Calculated properties

Crystal & Space group & System & measured & Method & Remark & Result \\
\hline
Ga$_2$PN & P4/mmm & +1.2% (001) biaxial strain & - & HSE06 & - & density of states within about 0.2 eV of the Fermi level 0.343 states/eV per atom; mean Fermi velocity 5.487 10⁵ m/s; energy relative to the unstrained cell 3.454 meV/atom; mean in-plane stress, positive in tension 3.188 GPa \\
chalcopyrite CdSnAs2 & I-42d & +1% uniaxial strain along [110] & - & HISS & doubtful: the k-mesh, or the interpolation on it, may be too coarse & energy relative to the unstrained cell 0.863 meV/atom; uniaxial stress, positive in tension 0.969 GPa \\
Pb4S3Se & R3m & - & - & PBEsol & - & static dielectric constant 19.9 \\
Sn3SbO4F3 & R3 & - & - & LDA & - & calculated band gap 2.34 eV \\
Rh$_3$Al$_2$In & P4/mmm & - & - & HSE06 & - & density of states within about 0.2 eV of the Fermi level 0.235 states/eV per atom \\
TiHf2Nb3C3 & R3 & - & - & r²SCAN & - & formation energy -0.67 eV/atom \\
ordered Cs$_{0.5}$K$_{0.5}$ZnP & P-3m1 & - & - & PBEsol & - & lowest optical phonon at the zone centre (negative if imaginary) 52.03 cm⁻¹ \\
Cs$_2$NaAlBr$_6$ & Fm-3m & - & - & PET-OMat-S (machine-learned potential) & - & shear modulus (Hill average) 8.65 GPa; Young's modulus (Hill average) 21.91 GPa; elastic constant C11 27.67 GPa; elastic constant C12 9.62 GPa; elastic constant C44 8.41 GPa; Poisson's ratio (Hill average) 0.266 \\
ordered Hf$_{0.5}$Zr$_{0.5}$H$_2$ & P4/mmm & - & - & HSE06 & - & calculated band gap 0.00 eV \\
La$_2$CF$_2$ & P-3m1 & - & - & HSE06 & - & volume 18.1 Å³/atom \\
fluorite CaF$_2$ & - & [001]–[110] shear strain: +2.25% & unstrained CaF2 (Fm-3m): band gap 12.6 eV & HSE06 & - & calculated band gap 9.45 eV \\
MgRh$_5$ & P-62m & - & - & SevenNet-l3i5 (machine-learned potential) & - & bulk modulus 195 GPa \\
In$_4$BiSb$_2$Se & I-42m & +2% (100) biaxial strain, out-of-plane dimension fixed & - & HSE06 & - & calculated band gap 0.00 eV \\
AgZrPO5 & C2/c & - & - & r²SCAN+D3(BJ) & - & mean electronic relative permittivity 3.658; long-wavelength refractive index (mean over directions) 1.913 \\
Nb2Zr4B3C & C2 & - & - & LDA & doubtful: it includes the strain energy of another functional's geometry & formation energy -0.41 eV/atom \\
AlB4P3As2 & R3m & - & - & SG4 & - & bulk modulus 130 GPa \\